[r²SCAN+rVV10] initially bare Ge(100), with buckled dimers (p(2×2)), after adsorbing 9.4 O per nm², 1.28 nm² cell (remark: a rebuilt layer, which a real surface needn't reach): number of broken back bonds per cell = 13
[DFT (r2SCAN)] amorphous InGaZnO4 cooled from the melt at 270 K/ps, In atom (bonded to 6 O; 3.83 Å from the defect) at interstitial H (charge -1; as a hydroxyl; nearest metals Zn at 2.4 Å, Ga at 2.4 Å, Ga at 2.8 Å, Ga at 3.4 Å and Ga at 3.6 Å) (remark: not checked against measurements; a learned potential made the glass; metals trap two of the electrons, and in HSE06 such forms are almost never as stable as charge +1; includes a lasting rearrangement of the glass; without the cell's charged background, about 0.2 eV higher per unit of positive charge; with the core hole its sign may differ): initial-state In 1s core-level shift (CLS) from the mean In binding energy in the defect-free film = -0.77 eV, In 1s BE shift (initial state only, same atom, defective minus pristine) = -0.20 eV
[r²SCAN+rVV10] W(CO)6 adsorbed on bare α-Al2O3(0001), coverage 0.73 per nm², intact: net QTAIM charge of the adsorbate = -0.04 e, VL shift upon adsorption = -1.40 eV
[scalar-relativistic ωB97M-V] Fe–In pair (neutral atoms, isolated), lowest electronic state found, spin-unrestricted (remark: unlike r2SCAN's): 2M_S at R = 1.1 Å = 3
[HSE06 (partly with r²SCAN force constants) + T-matrix and Boltzmann transport] w-AlN, O_i defect, charge -2, no free-carrier scattering, 1e20 defects/cm³, averaged over directions (remark: the same calculation in r2SCAN missed its lab check on dopants that give free carriers; the defect's scattering is probably a little low): lattice thermal conductivity (T = 300 K, boundary mean free path Λb = 20 nm) = 25.5 W m-1 K-1, lattice thermal conductivity (T = 300 K, boundary mean free path Λb = 100 nm) = 47.3 W m-1 K-1, lattice thermal conductivity (T = 300 K, boundary mean free path Λb = 1000 nm) = 72.5 W m-1 K-1
[B2GP-PLYP-D3(BJ)//ωB97X-D3(BJ)] the gas-phase dissociative electron attachment e⁻ + Rh(acac)(chd) → Rh(chd) + acac⁻, acac: acetylacetonato, chd: 1,3-cyclohexadiene (remark: not checked against measurements): thermochemical onset at 0 K = 2.05 eV
[ωB97M-V//PBE0-D3(BJ)] gas-phase reaction [Sn(OiPr)4]2 → 2 Sn(OiPr)4 (remark: not checked against measurements): dissociation enthalpy at 298 K = 143.9 kJ/mol, reaction Gibbs free energy at 298 K and 1 bar = 79 kJ/mol, reaction Gibbs free energy at 500 K and 1 bar = 35 kJ/mol, reaction Gibbs free energy at 700 K and 1 bar = -8 kJ/mol
[DFT (r2SCAN)] S replacing Ru at the coincidence heterointerface of RuAl(110) and the Si-terminated (111) face of 3C-SiC, one solute atom per 1.64 nm², matched at 13:20 surface cells, rotated by 16.1°, SiC strained by 0.8% and -1.3% (remark: not checked against measurements; an idealized interface, with no sites tried inside the SiC; the host has moments that may be an artifact): min E_seg vs. substitutional solute in bulk RuAl (E_seg < 0: segregation favored) = -1.41 eV
[rev-vdW-DF2] adlayer of (CH3)3CN on the Si-terminated (110) surface of Mo3Si, 1.35 nm² cell: work function at a coverage of 3.0 per nm² = 3.54 eV, mean net charge per adsorbate from Bader analysis, coverage 3.0 per nm² = -1.22 e, work function at a coverage of 3.7 per nm² = 3.38 eV, mean net charge per adsorbate from Bader analysis, coverage 3.7 per nm² = -1.08 e
[r²SCAN+rVV10] a-HfO2 with an OH site density of 6.7 sites/nm², reaction [C5H7O2]* + Hf(MeCp)2Me(OMe) → Me* + [C5H7O2]Hf(MeCp)2(OMe)* (Hf(MeCp)2Me(OMe) = methoxo(methyl)bis(methylcyclopentadienyl)hafnium) at a full inhibitor layer of acetylacetone (enol) (bound by Hacac + OH* → C5H7O2* + H2O; 3.3 per nm²), 1.19 nm² cell (remark: an unconfirmed saddle; one patch of a glass that a learned potential made): smaller reactive Hf-O separation at the transition state = 2.12 Å, longer of the two Hf-O distances involved in the reaction at the transition state = 4.31 Å, smaller reactive C-Hf separation at the transition state = 2.54 Å, longer of the two C-Hf distances involved in the reaction at the transition state = 2.66 Å
[hybrid DFT (HSE06)] rutile TiO2 [P4_2/mnm, #136], W_Ti defect, charge +1, spin 1/2, about D2h symmetry, nucleus: O with 1 W at 1.92 Å and 2 Ti at 2.05 Å, 1.92 Å from the atom with the most spin, mean of 2 alike: oxygen-17 hyperfine interaction tensor eigenvalue closest to zero = -0.19 MHz, oxygen-17 hyperfine interaction tensor eigenvalue with the middle absolute value = 2.33 MHz, ¹⁷O principal hyperfine coupling constant (largest in magnitude) = 4.91 MHz, A_iso^core(¹⁷O) = -2.15 MHz
[PBEsol on rescaled r²SCAN geometries] Ru [P6_3/mmc, #194], F_i defect, most stable site, F next to 4 Ru, F taken from HF with release of H2 (remark: not checked against measurements): heat of solution without zero-point correction = 6.40 eV, energy of solution corrected for zero-point vibrations using r2SCAN frequencies = 6.39 eV
[ωB97M-V//ωB97X-D3(BJ)] gaseous W(PH3)⁻, rearranged, anion of: (phosphine)tungsten: ground-state spin multiplicity (2S + 1) = 4
[r²SCAN-D4//ωB97X-D3(BJ)] O atom loss from gaseous ReOF4 to form ReF4 (remark: not checked against measurements): ΔE_diss(0 K) = 6.61 eV
[r²SCAN+rVV10] germanium-doped tetragonal-phase ZrO2 (P42/nmc), doping level 6.25% of cation sites, clamped to the polar phase's (111) plane at +3% biaxial strain, in its own lowest orientation, one quasi-random Zr30Ge2O64 cell (remark: not checked against measurements; the tetragonal cell is distorted, and is tetragonal only on average): average high-frequency dielectric constant ε∞ = 4.96
[ωB97M-V//ωB97X-D3(BJ)] gaseous SbEt, name: ethylantimony: change in cation energy upon geometry optimization from the neutral structure = -0.04 eV, anion energy change on optimisation from the neutral molecule's geometry = -0.03 eV
[r²SCAN-D4/SMD//B3LYP-D4] aqueous oxidation of the Si-Si bond of Si(SiH3)(OH)2-SiH3 (a cluster model of silicon) by H2O2 with H3O⁺, 3 further explicit waters, etchant at 1 mol/L, its parts already together, multistep oxidation (remark: this method missed its lab check; the change with temperature is unreliable): log10 of the per-bond transition state theory rate in s⁻¹ at 80 °C with 1 M preformed etchant complex = 3.8
[hybrid DFT (HSE06)] H interstitial (H_i) near the interface, o-Hf0.5Zr0.5O2(100) on a-SiO2, 2.7 Å into the amorphous SiO2 from interface 2, bonded to 1 O at charge +1, bonded to 1 Si + 1 Zr at charge -1 (remark: one site in one model; a metastable level; its depth differs with its charge; this method missed its lab check; includes rebonding): vertical level above valence band of orthorhombic Hf0.5Zr0.5O2 (charge -1 to 0) = 0.08 eV, reorganization energy in the final charge state, q = -1 → 0 = 2.26 eV, configuration coordinate displacement ΔQ for the 0/-1 transition = 5.0 amu^½ Å
[LAK on r²SCAN geometries] amorphous ternary oxide containing gallium and zinc in a mole ratio of 5 to 1, Ga atom (neighbours O at 1.85, 1.86, 1.86 and 1.87 Å; nearest metal Ga at 3.11 Å; 1.67 Å from the defect) at an O vacancy (charge +1; the missing O was bonded to 2 Ga and 1 Zn; nearest metals Ga at 1.7 Å, Ga at 2.5 Å, Zn at 2.8 Å, Ga at 3.4 Å and Ga at 3.6 Å) (remark: a learned potential made the glass; it may ionize in a larger cell; this form is never the stable one in HSE06): spin-up minus spin-down s-electron count in the atomic PAW sphere = 0.012 electrons, atomic p spin population (PAW sphere) = 0.007 electrons, d-projected spin population within the atomic PAW sphere = 0.000 electrons
[ωB97M-V/C-PCM//B3LYP-D4] Si-O bond hydrolysis (Ga silicate cluster: Si(OH)3-OGa(OH)2(H2O), acid: H3O⁺, solvent: water), 3 further explicit waters, etchant at 1 mol/L, associative path (remark: this method missed its lab check; in ωB97M-V/SMD it lies below a neighboring minimum, so is no barrier from that side; includes the metal's uptake of water; the metal may hold too few waters; forms with a further bridge, which can be much lower, were left out): Gibbs energy of activation Δ‡G for TS1 measured from the isolated reactants (formation of the Si-O bond, 25 °C) = 44.0 kJ/mol
[r²SCAN+rVV10] amorphous SiO2 with 4.1 OH per nm², reaction O-H* + SiMe3Cl → O-SiMe3* + HCl (first ligand exchange), 1.45 nm² cell (remark: one patch of a glass that a learned potential made; the reference surface relaxed to a lower form): ΔZPE‡ (transition state minus adsorbed state) = 0.02 eV, zero-point energy correction to the transition-state energy relative to the separated reactants = 0.04 eV, ZPE shift of the initial-state adsorption energy (before reaction) = 0.02 eV, zero-point correction to ΔE_rxn, from the separated reactants to the separated products = -0.12 eV
[scalar-relativistic r²SCAN] Rb–La pair (neutral atoms, isolated), lowest electronic state found, spin-unrestricted: 2M_S at R = 0.35 Å = 0.00, 2M_S at R = 0.4 Å = 2, 2M_S at R = 0.45 Å = 2, 2M_S at R = 0.5 Å = 2, 2M_S at R = 0.6 Å = 4, 2M_S at R = 0.7 Å = 2
[harmonic transition-state theory on RPBE//rev-vdW-DF2] decomposition of adsorbed Al(Me-amd)(C2H5)2 to surface-bound Al(Me-amd)(C2H5) and C2H5 fragments over Al/Ni-terminated NiAl(110), Me-amd: N,N'-dimethylacetamidinate: log10 of the site-normalized backward rate constant in s⁻¹ at unit coverages, 300 °C = 6.2, log10 of the reactive sticking coefficient at 300 °C = -15.7
[transition-state theory on optB88-vdW//r²SCAN+rVV10] Cu2O(100) with a bridging OH density of 5.6 nm⁻², as a model of the native oxide on Cu, reaction C4H10O3P* + H2 → BuPO3H2 + H* at a full inhibitor layer of butylphosphonic acid (bound by BuPO3H2 + OH* → PC4H10O3* + H2O; 5.6 per nm²), 1.43 nm² cell, gas at 10 Pa (remark: r2SCAN+rVV10 missed its lab check on layers' densities and losses): Arrhenius activation energy for product desorption into the gas phase at 250 °C = 0.99 eV, log10[k_des(product) (s⁻¹)] at 250 °C = 11.6
[rev-vdW-DF2] the reaction SiCl* → Cl* + Si* on Si-terminated tetragonal WSi2(112): length of the breaking Si-Cl bond in the transition state = 2.27 Å, imaginary frequency of the transition state (magnitude, rigid slab) = 100 cm-1, net QTAIM charge on the adsorbate in the transition state = -0.24 e, ZPE correction to the forward barrier = -0.02 eV
[DFT (PBEsol)] P6_3mc GaN, (0001) film at +3% biaxial strain, single domain (remark: not checked against measurements): d33,f along the film normal = 3.39 pm/V
[ωB97X-D3(BJ)] gaseous nBuOH⁺, doublet, rearranged, cation of: 1-butanol: zero point energy (ZPE) = 3.695 eV
[transition-state theory on optB88-vdW//r²SCAN+rVV10] bare Co(0001) slab, reaction CoCp2 → C10H9Co* + H* (by C-H scission; CoCp2 = bis(cyclopentadienyl)cobalt) at a full inhibitor layer of acetylacetone (enol) (bound by Hacac → C5H7O2* + ½ H2; 2.7 per nm²), 1.47 nm² cell, gas at 10 Pa (remark: not checked against measurements; the inhibitors move aside, over an unknown barrier; with estimated vibrations): Arrhenius activation energy at 250 °C, relative to the adsorbed state = 2.38 eV, log10(k/s⁻¹) from the adsorbed state at 250 °C = -11.8, log10 of the fraction of impinging molecules that react at 250 °C = -21.9
[DFT (r2SCAN)] amorphous mixed oxide of indium, gallium and zinc in the atomic proportions 4:2:3, O atom (of a hydroxyl; neighbours Zn at 2.12 Å (which has 5 O), In at 2.24 Å (6 O), In at 2.31 Å (6 O); H at 0.996 Å; 1.0 Å from the defect) at interstitial H (charge -1; as a hydroxyl; nearest metals In at 2.3 Å, In at 2.5 Å, Zn at 2.5 Å, In at 2.6 Å and In at 2.8 Å) (remark: such values missed their lab check; a learned potential made the glass; metals trap two of the electrons, and in HSE06 such forms are almost never as stable as charge +1): NQCC C_Q for ¹⁷O = -4.25 MHz, EFG tensor asymmetry = 0.71
[LAK on r²SCAN+rVV10 geometries] WS2 (2H polytype, P63/mmc) containing 5.7×10²⁰ Br atoms per cm³ on 1.56% of its S lattice sites, bulk layered crystal, periodic array of neutral dopants, at the undoped r2SCAN+rVV10 lattice, no spin-orbit coupling (remark: not checked against measurements; its carriers are neither clearly free nor bound): mag. moment/dopant = 0.86 μ_B, site-projected magnetic moment of Br = 0.04 μ_B, spin moment on the atoms adjacent to Br = 0.58 μ_B
[transition-state theory on r²SCAN+rVV10] bare Pt(111), reaction HfCl4 → HfCl3* + Cl* at a full inhibitor layer of bis(dimethylamino)dimethylsilane (bound by SiMe2(NMe2)2 → SiC6H17N2* + ½ H2; 1.2 per nm²), 1.67 nm² cell, gas at 10 Pa (remark: not checked against measurements; the product can fall back, so it assumes a further step that takes 1 s; with estimated vibrations): log10 of net reaction events per site per second at 150 °C, disregarding competing reactions = -3.9, log10 of net reaction events per site per second at 250 °C, disregarding competing reactions = -3.0, log10 of net reaction events per site per second at 350 °C, disregarding competing reactions = -2.3
[harmonic transition-state theory on optB88-vdW//rev-vdW-DF2] the reaction CCHCHCHCO* → CHCHCHC* + CO* on Rh(111) (remark: the same calculation in rev-vdW-DF2 missed its lab check on barriers): log10 of the forward rate coefficient in s⁻¹ at 200 °C = 6.6, log10 of the forward rate coefficient in s⁻¹ at 300 °C = 7.9, log10 of the forward rate coefficient in s⁻¹ at 400 °C = 8.8, log10 of the site-normalized backward rate constant in s⁻¹ at unit coverages, 300 °C = 1.0